DFT results

With HSE06 + spin-orbit coupling, we obtain for conduction electrons in K2H7P3O9 in P-1 a thermopower at 300 K for a doping level of 1e+18 cm⁻³ of -675 μV K⁻¹, a thermopower at 300 K for a doping level of 1e+19 cm⁻³ of -476 μV K⁻¹, a thermopower at 300 K for a doping level of 1e+20 cm⁻³ of -279 μV K⁻¹ and a thermopower at 300 K for a doping level of 1e+21 cm⁻³ of -79 μV K⁻¹. With r²SCAN + spin-orbit coupling, we obtain for electrons in ZnGeO3 in Pnma a thermopower at 300 K for a doping level of 1e+18 cm⁻³ of -319 μV K⁻¹, a thermopower at 300 K for a doping level of 1e+19 cm⁻³ of -140 μV K⁻¹ and a thermopower at 300 K for a doping level of 1e+20 cm⁻³ of -37 μV K⁻¹. Calculations on holes in Cs2HgSe2 (cesium mercury selenide) in Pbam with r²SCAN + spin-orbit coupling yield a thermopower at 300 K for a doping level of 1e+18 cm⁻³ of 673 μV K⁻¹, a thermopower at 300 K for a doping level of 1e+19 cm⁻³ of 475 μV K⁻¹, a thermopower at 300 K for a doping level of 1e+20 cm⁻³ of 280 μV K⁻¹ and a thermopower at 300 K for a doping level of 1e+21 cm⁻³ of 108 μV K⁻¹. Calculations on holes in BaHf(BO3)2 in R-3c with HSE06 + spin-orbit coupling yield a thermopower at 300 K for a doping level of 1e+18 cm⁻³ of 662 μV K⁻¹, a thermopower at 300 K for a doping level of 1e+19 cm⁻³ of 464 μV K⁻¹, a thermopower at 300 K for a doping level of 1e+20 cm⁻³ of 268 μV K⁻¹ and a thermopower at 300 K for a doping level of 1e+21 cm⁻³ of 95 μV K⁻¹.